Simulation summary

## gas-phase abstraction Cu(P(CH3)3)(acac) + OH → Cu(P(CH2)(CH3)2)(acac) + H2O, acac: acetylacetonate
PW6B95-D3(BJ)//ωB97X-D3(BJ) results
remark: the same calculation in ωB97M-V missed its lab check on activation energies
doublet TS enthalpy relative to isolated reactants (T = 298 K): -77.4 kJ/mol

## α-quartz silicon(IV) oxide (space group #154), complex of a sulfur atom occupying an oxygen lattice site and a tin atom occupying a silicon lattice site, charge state +3, total spin 1/2, approximate point group C1
DD-PBE0 on HSE06 geometries results
spin population summed over all O atoms: 0.34 electrons
spin population summed over all S atoms: 0.66 electrons
spin population summed over all Si atoms: 0.00 electrons
spin population summed over all Sn atoms: 0.00 electrons

## adsorbate-free hexagonal La2O3(0001), F atom (bonded to 3 La of the surface; F-surface La 2.46 to 2.59 Å) of reacted XeF2 (split into Xe (on La) and 2 × F (on La)), areal coverage of 0.83 per square nanometer
r2SCAN ΔSCF on r2SCAN+rVV10 geometries results
remark: not checked against measurements; other products may be lower
F 1s BE shift, initial-state part (reference: F bonded to Xe in gas-phase XeF2): -1.22 eV

## Ta2N (space group P-31m), In migration by the interstitial mechanism
r²SCAN results
remark: not checked against measurements
activation energy for migration within the (001) plane: 1.64 eV
upper limit on the migration energy for diffusion in all three dimensions: 3.29 eV
formation energy of the highest transition state for In migration, referenced to bulk In: 10.77 eV

## surface reaction Al(N(CH3)2)3* -> Al(N(CH3)2)2* + N(CH3)2* on RuAl(100) with Al termination, precovered with 11.2 F per nm², A = 1.61 nm²
optB88-vdW//rev-vdW-DF2 results
remark: the same calculation in rev-vdW-DF2 missed its lab check on clean surfaces' barriers; the barrier may be too high, as the path starts above the reactants' lowest state; the layer rearranges into a higher form than its reference, and a lower one may exist; the search may have missed a lower arrangement of the layer; any barrier to entering the layer is left out
ETS − E(gas-phase reactant): -2.22 eV

## initially unpassivated TiN(100) with sulfur adsorbed to an areal density of 8.4 atoms/nm², cell area 0.71 nm²
r2SCAN+rVV10 results
remark: a rebuilt layer, which a real surface needn't reach; the slab may be too thin
pre-modification mean Bader charge of surface Ti that becomes bonded to 1 added S: 1.84 e
Q_Bader (mean, after modification) of surface Ti bonded to 1 added S: 2.02 e
average initial length of the Ti–N back bonds left unbroken by the modification, for surface Ti atoms that bond to 1 added S: 2.092 Å
mean Ti–N back-bond length after modification, intact back bonds of surface Ti bonded to 1 added S: 2.110 Å

## Nb_2 cluster on monolayer MoTe2, lowest-lying isomer found, unreacted with the support
rev-vdW-DF2 results
remark: the same calculation in r2SCAN+rVV10 missed its lab check; rests on an intact structure that is metastable against reacting with the surface; the program warned about an electronic state; the flat form isn't level
mean adsorption energy per atom relative to free atoms (positive = exothermic): 3.56 eV

## c-diindium trioxide, complex of a titanium atom occupying an indium lattice site and a vacancy on the indium sublattice, first In site 6-coordinate by O, mean 2.18 Å, second In site 6-coordinate by O, mean 2.19 Å, spin-only moments 2 μB (charge +2) and 1 μB (charge +1)
HISS results
remark: the same atoms are lower as another defect; this method missed its lab check
(+/2+) double donor level above the valence band: 1.08 eV
(+/2+) double donor level below the conduction band: 2.47 eV

## rutile cell of 16 TiO2 formula units in which 1 Er and 1 Ta occupy Ti sites, most stable configuration found, cell and ions fully relaxed, Cm symmetry
HSE06 on r2SCAN+rVV10 geometries results
remark: not checked against measurements; the rutile cell can't hold a distortion that may lower it; 4f levels left out
calculated band gap: 3.37 eV

## Ir(CH2CHCH2)(CO)3* → Ir(CH2CHCH)(CO)3* + H* on Ir(111) precovered with 5.6 CO/nm², A = 1.61 nm²
rev-vdW-DF2 results
remark: this method missed its lab check on clean surfaces' barriers; a bond is so stretched that an adsorbate may be little more than its pieces; a ligand is bound by another atom than usual; an adsorbed state may be short-lived; the barrier may be far too high, as the path may not begin at the reactant's lowest pose
activation energy (Ea) relative to the adsorbed reactant state: 0.87 eV

## zircon-type ZrSiO4, oxygen divacancy, charge -3, spin 1/2, about C1 symmetry, nucleus: Zr with 6 O at 2.13 to 2.72 Å and 1 Zr at 3.09 Å, 3.09 Å from the atom with the most spin
PBEsol on HSE06 geometries results
remark: hardly checked against measurements for such a metal; much of the isotropic part may be the PAW potential's error; the isotropic part is numerically unsure by about 3 MHz; the orbital term is left out, and may be large; the isotropic part lacks core polarization
⁹¹Zr Fermi contact term A_iso: -38.3 MHz

## MoO2Cl2 adsorbed on bare Ni(100), coverage 1.04 per nm², intact
r2SCAN+rVV10 results
remark: at best metastable, as a reacted form is lower in r2SCAN+rVV10
Bader net charge on the adsorbed molecule or its fragments: -1.10 e
work function change upon adsorption: 0.31 eV
unsigned net spin moment of the adsorbate by Hirshfeld population analysis: 0.42 μB

## bulk solid MgF2 (space group P42/mnm), etch reaction MgF2(s) + CH3SH(g) → MgF(SCH3)(g) + HF(g)
r2SCAN+rVV10 results
energy of the overall reaction per atom removed: 5.08 eV

## *Mo(CH2CHCHCH2)3 → *Mo(CH2CHCHCH2)2(CH2CHCHCH) + *H on Mo(110) predosed with hydrogen to 11.4 atoms nm⁻², A = 1.75 nm²
harmonic transition-state theory on RPBE//rev-vdW-DF2 results
remark: the barrier may be far too high, as the path may not begin at the reactant's lowest pose; may be too fast, as any rise to the separated fragments isn't counted
log10(reaction probability per collision from the gas) at 300 °C, site blocking by the layer ignored: -14.5

## amorphous InGaZnO4 with 6.9 OH per nm², band of the wag of CH2 bonded to C and O (mixed with the umbrella of CH3 bonded to C; 3 modes per cell) at the reacting site after the step O-H* + Si(OEt)4 → O-Si(OEt)3* + EtOH, 1.2 nm² cell
r2SCAN+rVV10 results
remark: such values missed their lab check in r2SCAN+rVV10; one small patch, and a learned potential made the glass; the product may have lower forms
harmonic wavenumber of the lowest mode in the band: 1381 1/cm
highest harmonic frequency in the band: 1408 1/cm

## non-crystalline In-Ga oxide of metal composition In:Ga = 1:5, Ga atom (bonded to 5 O; to 4 O without the defect; 3.36 Å from the defect) at an O vacancy holding one H (charge -1; as H on metal; the missing O was bonded to 3 Ga; nearest metals Ga at 1.4 Å, Ga at 1.9 Å, Ga at 2.0 Å, Ga at 3.2 Å and Ga at 3.5 Å)
HSE06 on r2SCAN geometries results
remark: such values missed their lab check; a learned potential made the glass; metals trap two of the electrons, and in HSE06 such forms are almost never as stable as charge +1
nuclear quadrupole coupling constant C_Q of ⁷¹Ga: -12.9 MHz

## Ru(0001), with a quarter layer of O in hcp hollows (2×2), gain peak (mostly the up-and-down vibration of H bonded to three Ru) in the infrared difference spectrum (after less before, reacting groups only, field normal to the surface, 20 cm-1 line width) of the step MeOH → OMe* + H* (MeOH dissociates at a bond to H), 1.0 nm² cell
r2SCAN+rVV10 results
remark: such values missed their lab check in r2SCAN+rVV10; the product may have lower forms
vibrational frequency in the harmonic approximation: 1189 1/cm

## amorphous GeS2, one H2O molecule
transition-state theory on PBE0-D3(BJ) on r2SCAN+rVV10 geometries results
remark: not checked against measurements; a learned potential made the glass; may hold only below about 10^3 Pa; uncertain by an order of magnitude or more; a real film may be far more permeable; in some cells a lower path may be missing, or what the saddle joins is unconfirmed, or the barrier is only a lower bound for its path, or one of the path's saddles is unconfirmed, so the barrier may be too low, or the top is approximate, as no saddle converged
log₁₀[P/(mol m⁻¹ s⁻¹ Pa⁻¹)] for the dilute gas at 25 °C, 5-cell median: -14.1

## ZrI* on Al-terminated D0₂₃ (tI16) ZrAl3(110)
rev-vdW-DF2 results
net adsorbate charge (Bader partitioning of the electron density): 0.47 e
ΔΦ upon adsorption (1 adsorbate per 1.47 nm²): 0.54 eV
maximum harmonic vibrational wavenumber of the adsorbate: 246 1/cm

## Si hopping along the Ir/TiN coincidence interface (Ir(111) ∥ TiN(111), Ti-terminated), 16:13 heterointerface supercell, azimuthal angle 13.9°, misfit strain of 0.8% and 0.8% accommodated in TiN
r²SCAN results
remark: this method missed its lab check; an idealized interface; metastable, as the host can rebuild around the defect
solute segregation energy from the preferred site in bulk iridium (negative for binding): -0.07 eV

## tetragonal ordered Ga0.5Al0.5Sb (space group #115), bismuth atom occupying a gallium lattice site, atomically ordered alloy
G0W0 from r2SCAN + r2SCAN+rVV10 relaxation energies results
remark: spin-orbit coupling matters here, and is left out; not converged with the cell's size; not checked against measurements
(0/+) donor level above the valence band: 0.53 eV

## α-Al2O3 (space group R-3c), S on O's site, charge +4, S relaxed off the site, like an interstitial beside a vacancy, no free-carrier scattering, 1e20 defects/cm³, averaged over directions
r2SCAN + T-matrix and Boltzmann transport results
remark: this method missed its lab check on dopants that give free carriers
lattice thermal conductivity κL at 300 K in the mass-only approximation for defect scattering: 38.3 W m-1 K-1

## magnesium monoxide, complex of a scandium atom occupying a magnesium lattice site and a vacancy on the magnesium sublattice, charge 0, spin 1/2, about Cs symmetry, nucleus: O with 5 Mg at 2.00 to 2.06 Å, 3.06 Å from the atom with the most spin, mean of 2 alike
HSE06 results
remark: HSE06, which gave the structure, may spread the hole too far
¹⁷O HFC principal value Aii (lowest in magnitude): 2.01 MHz
¹⁷O HFC principal value Aii (second largest in magnitude): 2.03 MHz
¹⁷O HFC principal value Aii (greatest in magnitude): -14.4 MHz
core contribution to the ¹⁷O Fermi contact term: 4.43 MHz

## Ti3AlC(001)/a-HfO2/Ti3AlC(001) MIM structure, O atom (bonded to 3 Hf at 1.99 to 2.04 Å; 2.5 Å from the defect's centre; 4.7 Å into the amorphous HfO2 from the electrode's outer plane) at an O vacancy (3.8 Å into the amorphous HfO2 from the electrode's outer plane) in a stack
LAK ΔSCF on r2SCAN geometries results
remark: atoms' shifts narrowly missed their lab check; one small model of the interface; the stack's own moments are left out; the oxide's binding energies are probably too high
O 1s XPS peak position in binding energy (EF = 0, calibrated to one measured peak): 531.13 eV

## Ar diffusion in the Rh bulk
GGA-PBEsol results
remark: the same calculation in r2SCAN missed its lab check
activation energy for diffusion (including any defect formation energy): 3.10 eV

## non-crystalline Ga-Zn oxide of metal composition Ga:Zn = 1:5, Zn atom (bonded to 4 O at 1.89 to 2.11 Å) (the 2nd highest in coupling of 3 such), quenched structure 3, no defects
HSE06 on r2SCAN geometries results
remark: such values missed their lab check; a learned potential made the glass
⁶⁷Zn quadrupole coupling constant (C_Q): -22.0 MHz

## P-doped amorphous SiO2 (PSG) with eight Si atoms for every P atom (simulation cell Si32P4O74), reaction P-O + CH3OH → P-OCH3 + H-O of one molecule with one P-O bond, at a representative 1.58 Å P–O bond, attacked P coordinated by 4 O, leaving O by 2 P, P–O–P angle 132°, before adsorption of the molecule
r2SCAN+rVV10 results
remark: the glass is a bond-switching model
atoms-in-molecules (AIM) charge on the P undergoing attack: 3.76 e
net atomic charge of the leaving O from Bader analysis: -1.55 e

## a-HfO2/a-Al2O3 stack, O atom (bonded to 3 Al at 1.77 to 1.84 Å; 3.4 Å from the defect's centre; 4.7 Å into the amorphous Al2O3 from the other interface) at an O vacancy (charge +2; 5.1 Å into the amorphous Al2O3 from the interface) in a stack
HSE06 ΔSCF results
remark: atoms' shifts narrowly missed their lab check; one small model of the interface; includes a wider rearrangement of the stack
O 1s core-electron binding energy shift (ΔCEBE), zeroed at the interior average of the amorphous Al2O3 film without the defect: 1.30 eV

## hexagonal germanium(IV) oxide, complex of an aluminum atom occupying a germanium lattice site and a vacancy on the oxygen sublattice, charge 0, spin 1/2, about C1 symmetry, nucleus: O with 2 Ge at 1.74 to 1.78 Å, 1.78 Å from the atom with the most spin
HSE06 results
¹⁷O HFC principal value Aii (lowest in magnitude): -6.07 MHz
¹⁷O HFC principal value Aii (second largest in magnitude): -6.98 MHz
¹⁷O HFC principal value Aii (greatest in magnitude): -72.8 MHz
core contribution to the ¹⁷O Fermi contact term: 18.3 MHz

## a C dangling bond (backed by three Si) near the interface of Al2O3 on 4H-SiC(0001), 0.9 Å into the 4H-SiC from interface 2, the C face, (000-1), of 4H-SiC against Al2O3, total charge +1, reaction: C-H → bare C + H in a nearby bond
r2SCAN + transition-state theory with a kT/h prefactor results
remark: one path at one site in one model; the bonds that change differ from those named; the same calculation in HSE06 missed its lab check
base-10 logarithm of the reverse rate constant (s⁻¹) including zero-point energy at 125 °C: -16.2
base-10 logarithm of the reverse rate constant (s⁻¹) including zero-point energy at 400 °C: -4.1

## surface reaction Mo(HBr)(NH2)Br(ads) → Mo(NH2)Br(ads) + HBr(ads) on Mo/N-terminated β-Mo2N(001)
harmonic transition-state theory on r2SCAN+rVV10//rev-vdW-DF2 results
remark: the same calculation in rev-vdW-DF2 missed its lab check on barriers
log10 of the rate constant of the forward reaction in s⁻¹ at 200 °C: 11.1
log10 of the rate constant of the forward reaction in s⁻¹ at 300 °C: 11.4
log10 of the rate constant of the forward reaction in s⁻¹ at 400 °C: 11.6

## bulk solid CuCl2 (space group C2/m), etch reaction CuCl2(s) + NH3(g) → CuCl(NH2)(g) + HCl(g)
RPBE//r2SCAN+rVV10 results
remark: only r2SCAN+rVV10 has a lab check's verdict
energy of the overall reaction per atom removed: 1.00 eV